compound	system	functional	remark	total-energy difference, final state (relaxed slab, departed species at rest) minus initial state (undisturbed slab, free projectile) [eV]
initially clean Si(100)-p(2×2) buckled-dimer surface with Cl at a coverage of 10.2 × 10¹⁴ cm⁻²	one impact of a neutral 50 eV Ar atom, incident along the normal, aimed at a point 0.1 Å from the middle of the widest gap between the top atoms, trajectory axis 0.29 Å from Cl sitting 1.1 Å below the top and 0.60 Å from Si sitting 3.0 Å below the top, slab temperature 0 K	RPBE on r2SCAN geometries	not checked against measurements; the slab is thin for this impact; not converged with the k-mesh; one trajectory, not a mean	10.64